First-principles data

At the HSE06 level, BaGe2As2 in P42mc (+4.5% shear strain between [001] and [100]) shows a mean distance to the nearest neighbour of 2.612 Å, a shortest distance from Ge to its first shell of neighbours of 2.413 Å and a longest distance from Ge to its first shell of neighbours of 2.589 Å.